DFT results

r2SCAN+rVV10 run on freestanding (-111)-oriented monoclinic HfO2 (P21/c) thin film with a thickness of 5 cation layers, 1 HCl adsorbed on each surface per 44 Å² cell (remark: not checked against measurements; sensitive to the arrangement of H; the k-mesh can miss a band edge) finished: ionisation energy (mean of both faces) = 7.25 eV, electron affinity averaged over both surfaces = 2.75 eV, calculated energy band gap (counting any surface states) = 4.50 eV
r2SCAN+rVV10 run on free-standing (100) slab of polar orthorhombic (Pca21) ZrO2 with 6 cation layers, top and bottom surfaces each with 1 adsorbed NH3 per 26 Å² cell, polar direction c (remark: the same calculation in HSE06 missed its lab check; sensitive to the arrangement of H; the k-mesh can miss a band edge) finished: ionization energy from the bulk VBM averaged over both surfaces = 6.69 eV